DFT results

HfO2:Eu (12.5 cat%) in the monoclinic P21/c phase with compensating V_O on 3.12% of sites (fully relaxed, single Hf28Eu4O62 SQS) was studied in r²SCAN+rVV10, where its mean Born dynamical charge of Eu equals 4.00 e, its mean Born dynamical charge of Hf equals 5.08 e and its mean Born dynamical charge of O equals -2.55 e.